{"compound": "monoclinic Ga2O3", "method": "PBE", "remark": "doubtful: it includes the strain energy of another functional's geometry", "formation energy [eV/atom]": -1.8, "experimental value": "formation enthalpy = -1089.1 kJ/mol (β, monoclinic)"}
{"compound": "La3ScO6", "space_group": "R3", "method": "optB88-vdW", "formation energy [eV/atom]": -3.8}
{"compound": "GeSiP2", "space_group": "Cm", "method": "LDA", "remark": "doubtful: it includes the strain energy of another functional's geometry", "formation energy [eV/atom]": -0.1}
{"compound": "tetragonal SrTiO3", "space_group": "I4/mcm", "method": "LDA", "formation energy [eV/atom]": -3.6, "experimental value": "SrTiO3 (Pm-3m): formation enthalpy = -1680.7 kJ/mol (298 K)"}
{"compound": "YCo2Au2As2", "space_group": "Pm", "method": "r²SCAN", "remark": "doubtful: it includes the strain energy of another functional's geometry", "formation energy [eV/atom]": -0.3}
{"compound": "wurtzite LiCl", "method": "PBE+D3(BJ)", "remark": "doubtful: it includes the strain energy of another functional's geometry", "formation energy [eV/atom]": -2.0, "experimental value": "LiCl (Fm-3m): formation enthalpy = -97.7 kcal/mol, or -2.12 eV/atom (single crystal, 298 K)"}
{"compound": "InAl2Sb3", "space_group": "P3m1", "method": "PBE+D3", "remark": "doubtful: it includes the strain energy of another functional's geometry", "formation energy [eV/atom]": -0.1}
{"compound": "Pb2LaNbO6", "space_group": "Pmm2", "method": "PBE", "remark": "doubtful: it includes the strain energy of another functional's geometry", "formation energy [eV/atom]": -2.2}
{"compound": "TiSn2S6", "space_group": "C2/m", "system": "isolated sheet, 1 layer", "method": "r²SCAN", "remark": "doubtful: it includes the strain energy of another functional's geometry", "formation energy [eV/atom]": -0.8}
{"compound": "BiSbTe3", "space_group": "P2/m", "system": "sheet, 1 layer", "method": "SevenNet-0+D3(BJ) (machine-learned potential)", "formation energy [eV/atom]": -0.1}
{"compound": "Cd2Zn2TeSe3", "space_group": "R3m", "method": "r²SCAN", "remark": "doubtful: it includes the strain energy of another functional's geometry", "formation energy [eV/atom]": -0.6}
{"compound": "CdHg4STe4", "space_group": "Cm", "method": "LDA", "formation energy [eV/atom]": -0.2}
{"compound": "Pt4Ag4Mg3Pb", "space_group": "Pmm2", "method": "PBE", "remark": "doubtful: it includes the strain energy of another functional's geometry", "formation energy [eV/atom]": -0.2}
{"compound": "Hf3TiSe8", "space_group": "C2/m", "method": "PET-MAD-S 1.6+D3(BJ) (machine-learned potential)", "formation energy [eV/atom]": -1.5}
{"compound": "AlIn5PNAs3Sb", "space_group": "P1", "method": "PBEsol", "remark": "doubtful: it includes the strain energy of another functional's geometry", "formation energy [eV/atom]": -0.1}
{"compound": "BaSrF2Cl2", "space_group": "Imma", "method": "SevenNet-l3i5 (machine-learned potential)", "formation energy [eV/atom]": -3.3}